Simulation summary

* Al4PAs2Sb (R3m, no. 160): SevenNet-0 (machine-learned potential) enthalpy of formation -0.42 eV atom⁻¹
* CdInAlO4 (R3m): DFT-PBEsol (remark: doubtful: it includes the strain energy of another functional's geometry) enthalpy of formation -1.95 eV atom⁻¹